First-principles data

When RbScSnO4 (Pm) is calculated with HSE06, the magnetic moment is 0.00 μB per atom. We ran HSE06 on Hg2Nb2O7 (Fd-3m) and found that its magnetic moment is 0.00 μB per atom. We ran PBEsol on CaRhBi (Pnma) and found that its magnetic moment is 0.00 μB per atom. We ran r2SCAN on Sc6ZnTe2 (Pnma) (remark: the magnetic order is undecided) and found that its magnetic moment is 0.03 μB per atom. When CaIn2F8 (P21/c) is calculated with optB86b-vdW, the magnetic moment is 0.00 μB per atom. We ran r2SCAN on Y4AuGa12 (Im-3m) and found that its magnetic moment is 0.00 μB per atom. When CuSbS2 (Pnma) is calculated with HSE06+D3, the magnetic moment is 0.00 μB per atom. When Cs2TlFeF6 (Fm-3m) is calculated with r²SCAN+U, the magnetic moment is 0.00 μB per atom. When AlSiTe (R-3m) is calculated with r²SCAN+rVV10, the magnetic moment is 0.00 μB per atom. When CuAl2Se4 (I-4) is calculated with r²SCAN+rVV10, the magnetic moment is 0.14 μB per atom. When MgTiV(PO4)3 (R3c) is calculated with r²SCAN+U (remark: the magnetic order is undecided), the magnetic moment is 0.11 μB per atom. When In6WO12 (R-3) is calculated with r²SCAN+rVV10, the magnetic moment is 0.00 μB per atom. We ran r2SCAN on Mg3Pd4Au (Pmmm) and found that its magnetic moment is 0.00 μB per atom. We ran r²SCAN+rVV10 on LiSn2Se3 (Immm) and found that its magnetic moment is 0.00 μB per atom. We ran r2SCAN on Na3SbO4 (P2/c) and found that its magnetic moment is 0.00 μB per atom. When KNd3Te4 (R-3m) is calculated with r²SCAN+rVV10 (remark: 4f moments left out), the magnetic moment is 0.00 μB per atom. When Ni34Mn3O40 (I4/mmm) is calculated with r²SCAN+U, the magnetic moment is 0.04 μB per atom. When Sc(OH)3 (R-3) is calculated with r2SCAN, the magnetic moment is 0.00 μB per atom. We ran r²SCAN+U+rVV10 on hexagonal Li2O2 and found that its magnetic moment is 0.00 μB per atom. We ran r²SCANh on Ca2YNbO6 (P2_1/c) and found that its magnetic moment is 0.00 μB per atom. When HfGeO4 (I41/a) is calculated with r²SCAN+rVV10, the magnetic moment is 0.00 μB per atom. When α-Pt2Si is calculated with r2SCAN, the magnetic moment is 0.00 μB per atom. We ran r2SCAN on L12 HoAl3 (remark: 4f moments left out) and found that its magnetic moment is 0.00 μB per atom. When cubic GeTe is calculated with rev-vdW-DF2, the magnetic moment is 0.00 μB per atom. When CsBa2Bi2O7 (I4/mmm) is calculated with r2SCAN, the magnetic moment is 0.00 μB per atom. We ran r²SCAN+rVV10 on Na13Cd2 (P-1) and found that its magnetic moment is 0.00 μB per atom. We ran r2SCAN on AuCu3-type ScGa3 and found that its magnetic moment is 0.00 μB per atom. When YBC (C2/m) is calculated with r2SCAN, the magnetic moment is 0.00 μB per atom. When Hf3RhO (Cmcm) is calculated with r2SCAN, the magnetic moment is 0.00 μB per atom. When NiAs-type BaO is calculated with r2SCAN, the magnetic moment is 0.00 μB per atom. When Sc3Bi2Se (Fddd) is calculated with r2SCAN, the magnetic moment is 0.00 μB per atom. When Cu2Nb8O21 (C2/m) is calculated with r2SCAN, the magnetic moment is 0.00 μB per atom.